Calculated properties

At the PBEsol+D3 level, Ga6P3As2Sb (space group No. 1) (at the lattice parameters of In6P3As2Sb) shows a calculated band gap of 0.00 eV.
According to HSEsol, wurtzite HgS (space group P63mc) has a calculated band gap of 0.34 eV. Experimentally, HgS (α (cinnabar, hexagonal), P3121) has a band gap of 2.0 eV.